Co/Si-terminated CoSi2(110) with one Si atom 3.8 Å below the surface replaced by Ga
functional: rev-vdW-DF2
Δz of Ga from the topmost clean-surface atoms (positive outward): -3.76 Å
off-site displacement of Ga: 0.04 Å
r(Ga–nearest Co): 2.38 Å
r(Ga–nearest Si): 2.67 Å
q_Bader(Ga): 0.43 e
maximal displacement magnitude among host atoms: 0.13 Å